DFT results

formula; symmetry; system; theory; remark; result
SnCd4Se5; I-4; -; HSE; -; "a 9.884 Å; lattice parameter c 6.289 Å; ρ_calc 5.207 g/cm^3; ⟨d_NN⟩ 2.691 Å"
NaCuAl2O4; R-3m, #166; 2/2 SL; r²SCAN; -; optical transition energy (median) 10.83 eV
tetragonal Mn3Ge; I4/mmm; -; GGA-PBEsol; "not the ground state; without LO-TO splitting"; highest phonon wavenumber at q = 0 (without LO–TO splitting) 318 1/cm
HfTiMnPd; P4mm, #99; -; MACE-MPA-0 (machine-learned potential); -; bulk modulus K 118 GPa
Mo3AsP2; R32, #155; -; AM05; doubtful: it includes the strain energy of another functional's geometry; enthalpy of mixing ΔH_mix from the P-6m2 end members MoP and MoAs 21.44 meV/atom
NbVW; P-3m1, #164; -; HISS; doubtful: it relaxed to a cell whose proportions differ from the given one's by over 8%; "elastic tensor component C33 281.3 GPa; elastic tensor component C44 78.15 GPa; highest Γ-point phonon frequency of the simulation cell 301.8 1/cm; enthalpy of mixing ΔH_mix from the P-3m1 end members V2W and Nb2W 33.66 meV/atom; Poisson's ratio (Voigt–Reuss–Hill average) 0.361; v_L (polycrystal) 5.261 km s⁻¹"
Tl2PtBr5Cl; I4mm, #107; -; GGA-PBEsol; -; formation enthalpy -0.73 eV per atom
LiTaRuSn; F-43m; -; RPA@r2SCAN; -; formation enthalpy -0.41 eV per atom
Zr4CN2; I4/mmm, #139; -; r²SCAN; -; intrinsic resistivity at 300 K 42.7 μΩ cm
Sc3Sb2Se; Immm; -3.6% uniaxial strain along [100], other dimensions held; r²SCAN; without LO-TO splitting; highest phonon wavenumber at q = 0 (without LO–TO splitting) 260 1/cm
RuPt4; I4/m, #87; -; HSE; -; frequency of the lowest Γ-point optical mode (negative values denote imaginary frequencies) 116.7 1/cm
PtRuNi2Si2; P4mm, #99; -; SCAN; -; D(E) averaged from about 0.2 eV below to about 0.2 eV above E_F 0.670 states/eV per atom